Computed values

Compound & Space group & Functional & Incompressibility [GPa] \\
\hline
CaHg2O2 & C2/m & r2SCAN & 51 \\
Y2NiSi3 & C222_1 & r2SCAN & 113 \\
Ba4Zr4Al14Te & P2/m & r2SCAN & 36 \\
rhombohedral calcium monouranate & - & r2SCAN & 154 \\